First-principles data

SrSi7P10 [P1]
functional: r2SCAN
rms displacement along one axis at 298 K (Sr): 0.169 Å
rms displacement along one axis at 298 K (Si): 0.083 Å
rms displacement along one axis at 298 K (P): 0.088 Å

Sr₂YAg intermetallic [No. 99]
functional: r2SCAN
plasma frequency: 2.02 eV
rms Fermi velocity: 3.43 ×10⁵ m/s
resistivity times mean free path: 46.7 ×10⁻¹⁶ Ω m²
lowest plasma frequency: 0.40 eV
highest plasma frequency: 2.46 eV
resistivity times mean free path along best axis: 31.8 ×10⁻¹⁶ Ω m²

Sr₇Ag₂Au₂ intermetallic [No. 44]
functional: r2SCAN
field gradient Vzz (Au): 9.71 ×10²¹ V/m²
field gradient's asymmetry (Au): 0.52
quadrupole coupling size (Au): 128 MHz
highest NQR line (Au): 67.0 MHz

CsCl-type LiTl (100)/rhombohedral CrGeTe₃ (0001) stack
functional: r²SCAN+rVV10 with HSE06 band edges
remark: this method failed a lab check: a barrier's change between two metals on one substrate
electron barrier: 0.28 eV
hole barrier: 0.28 eV